DFT results

We ran PET-MAD-S 1.6 (machine-learned potential) on CuPdHf4 [P4/mmm, No. 123] and found that its lowest ω_opt(Γ) (< 0 if imaginary) is 58.65 1/cm.